{"formula": "GeSiN2O", "sg": "#8", "case": "biaxial ε∥ = -2.25%, (100) plane", "xc": "LDA", "calculated smallest direct gap [eV]": 4.367}
{"formula": "BN", "sg": "Fmm2", "case": "-2% uniaxial strain along [010]", "xc": "rev-vdW-DF2", "lattice constant a [Å]": 2.514, "lattice constant b [Å]": 6.465, "lattice constant c [Å]": 4.347, "density [g/cm³]": 2.333, "mean distance to the nearest neighbour [Å]": 1.450, "shortest distance from N to its first shell of neighbours [Å]": 1.450, "experiment": "unstrained BN (amorphous): density 2.28 g/cm³ (296 K)"}